At the r²SCAN+rVV10 level, an F atom (in F5W; bonded to W; F-W 1.83 Å; one of 2 alike) of the adsorbed product of the step WF6 → WF5* + F* on Ru(0001)-(2×2) with 0.25 ML of O in hcp sites (surface coverage 0.99 nm⁻²) (remark: the product may have lower forms) shows a Δz above the uppermost heavy atom of the adsorbate-free surface of 3.2 Å.

At the r²SCAN+rVV10 level, a C atom (in C5O5W; bonded to O and W; C-O 1.13 Å, C-W 2.04 Å) of the adsorbed product of the step W(CO)6 → W(CO)5* + CO* on bare Pt(111) surface (surface coverage 0.94 nm⁻²) (remark: the program warned about the relaxation's electronic state; the product may have lower forms) shows a Δz above the uppermost heavy atom of the adsorbate-free surface of 4.1 Å.

According to r²SCAN+rVV10, a C atom (in C5HF6O2; bonded to 3 F and C; C-F 1.32 to 1.39 Å, C-C 1.55 Å) of reacted hexafluoroacetylacetone (enol) (split into C5HF6O2 (on Hf) and H (on O)) on fluorinated monoclinic HfO<sub>2</sub>(001) with 7.6 × 10¹⁴ bridging F atoms/cm² (surface coverage 0.95 nm⁻²) (remark: one of several forms of this termination; the surface is metastable, as it has a lower form; other products may be lower) has a Δz above the uppermost heavy atom of the adsorbate-free surface of 2.1 Å.